DFT results

Mg2Ni4AsP3 (space group #38) (sheared by +3.6% between the [100] and [001] axes) was studied in LDA, where its calculated band-gap energy equals 0.00 eV. Hf2BiN (space group #194) was studied in optB88-vdW, where its lowest zone-center optical phonon frequency (negative if imaginary) equals 41.46 cm-1.